Computed values

[DFT (r2SCAN)] VZnGa (P6₃/mmc): E_f = -0.11 eV atom⁻¹
[SevenNet-l3i5 (machine-learned potential)] BaSrHf₂O₆ (P4/mmm): E_f = -3.38 eV atom⁻¹
[hybrid DFT (HSE06)] MnPt2Ni4 (C2/m) (remark: doubtful: it includes the strain energy of another functional's geometry): E_f = -0.27 eV atom⁻¹
[r2SCAN+D3(BJ)] Hf₂TeSe₆ (P3̄1m): E_f = -1.03 eV atom⁻¹
[AM05] Ru₃CoPtNi (P4mm): E_f = 0.15 eV atom⁻¹
[PBEsol+D3(BJ)] Ag₆HgGa (P4/mmm): E_f = -0.03 eV atom⁻¹
[DFT (r2SCAN)] Pt₆CoSi₇ (P4/mmm): E_f = -0.14 eV atom⁻¹
[PET-MAD-S 1.6 (machine-learned potential)] Zr₃SSe₂Te₃ (P3m1) (remark: doubtful: it includes the strain energy of another functional's geometry): E_f = -1.37 eV atom⁻¹
[SevenNet-l3i5 (machine-learned potential)] BaTiS₃ (barium titanium sulfide) (P3m1): E_f = -1.32 eV atom⁻¹
[RPA@r2SCAN] Mg6PbO8 (Fm-3m): E_f = -2.53 eV atom⁻¹
[r2SCAN+rVV10] Co₇Ag (Fm3̄m): E_f = 0.21 eV atom⁻¹
[DFT-LDA] Y₆FeAs₂ (P6̄2m): E_f = -0.71 eV atom⁻¹